- 3-hexyne adsorbed on amorphous Al2O3 with 7.2 OH per nm², molecular adsorption, coverage 0.45 nm⁻²: r2SCAN+rVV10 (remark: not checked against measurements; one small patch, and a learned potential made the glass; the surface is metastable, as it has a lower form; a bond of the surface opens) adsorption energy (negative if bound) -0.87 eV
- Ruddlesden-Popper Sr3Ti2O7 supercell (2 f.u.) containing 1 La on the Sr sublattice and 1 Sc on the Ti sublattice, minimum-energy configuration among those examined, symmetry P1, at zero applied stress: r2SCAN+rVV10 (remark: not checked against measurements) share of O in the valence band edge 0.97, share of Ti in the conduction band edge 0.94
- alpha-quartz silica, Zn substituting for Si (Zn_Si): r²SCAN distance from the Zn atom to its nearest neighbour, O (charge -1) 1.82 Å, displacement of the Zn atom from the lattice site (charge -1) 0.13 Å, distance from the Zn atom to its nearest neighbour, O (charge -2) 1.91 Å, displacement of the Zn atom from the lattice site (charge -2) 0.20 Å
- (0001)-oriented β-Si3N4 with 6.0 NH2 and 6.0 NH surface species per nm², band of the symmetric N-H stretch of weakly hydrogen-bonded NH2 bonded to Si (one mode per cell) at the reacting site after the step N-H* + SiMe3Cl → N-SiMe2Cl* + CH4, 1.5 nm² surface cell: HSE06-D3(BJ) (remark: such values missed their lab check in r2SCAN+rVV10; the product may have lower forms) harmonic wavenumber 3534 cm-1
- hydroxylated monoclinic-phase HfO2 (-111), OH site density 2.3 per nm² terminal plus 2.3 per nm² bridging, reaction OH* + EtSH → SEt* + H2O (surface group's replacement), 1.31 nm² supercell: RPBE//r2SCAN+rVV10 (remark: not checked against measurements) adsorption energy before reaction (negative if bound) -0.07 eV, reaction energy (from the separated reactants to the separated products) 0.41 eV, reaction energy (from the separated reactants to the separated products, at the best site found) 0.38 eV, reaction energy (from the separated reactants to the adsorbed products, before desorption) 0.00 eV, desorption energy of the gaseous product 0.41 eV
- self-trapped holes (a peroxide at charge +2) in amorphous In-Ga oxide (In:Ga = 3:1), on atoms within a few Å of an O site at the top of the valence band, originally bonded to In at 2.02 Å, In at 2.05 Å, In at 2.10 Å: r²SCAN (remark: a learned potential made the glass; not checked against measurements, and a related check on crystals missed; a single hole may be bound too weakly; one site in one model) transition level below conduction band (+2/+1) 1.12 eV, transition level below conduction band (+1/0) 1.37 eV, transition level above valence band (+2/+1) 0.27 eV, transition level above valence band (+1/0) 0.01 eV
- reaction Co(acac)2(g) + AlI3(g) → CoAl(s) + 2 CH3CHCH2(g) + 11/3 CO(g) + 3/2 I2(g) + 1/3 CH4(g) + 1/3 H2O(g), acac: acetylacetonate: ωB97M-V with measured sublimation enthalpies and rev-vdW-DF2's formation energy of the solid (remark: this method missed its lab check) reaction enthalpy at 298 K 4.91 eV
- substitutional Al on the Ta site in amorphous Ta36Si14N50, site average: RPBE on r2SCAN geometries (remark: not checked against measurements; a learned potential made the glass; only 1 site gave a value) substitution energy (against bulk Al and bulk Ta) -0.09 eV